Simulation summary

orthorhombic YBiO3 (space group Pnma) by r2SCAN -> bulk modulus K 123 GPa